Computed values

## 4H-SiC, Be substitutional on Si next to a vanadium substitutional on Si, 4H polytype, charge 0, spin 1/2, on the hexagonal site of Si and the quasi-cubic site of Si, about C1 symmetry, nucleus: Be with 3 C at 1.81 to 1.89 Å, part of the defect, 2.26 Å from the atom with the most spin
PBEsol on HSE06 geometries results
A_iso(⁹Be): 1.04 MHz
axial hyperfine constant (A∥ − a_iso)/2 of the ⁹Be nucleus: -1.20 MHz
⁹Be quadrupole coupling constant: 1.29 MHz
net unpaired spin inside the atomic Voronoi polyhedron: 0.055 electrons

## h-BN (P6_3/mmc, hexagonal), Be–Be defect pair (Be_B–Be_B), at the measured lattice, charge 0, spin 1, about C1 symmetry, nucleus: Be with 3 N at 1.60 to 1.65 Å, part of the defect, 1.6 Å from the atom with the most spin
DD-PBE0 on HSE06 geometries results
A_iso(⁹Be): 5.00 MHz
axial hyperfine constant (A∥ − a_iso)/2 of the ⁹Be nucleus: -0.70 MHz
⁹Be quadrupole coupling constant: 1.51 MHz
net unpaired spin inside the atomic Voronoi polyhedron: 0.007 electrons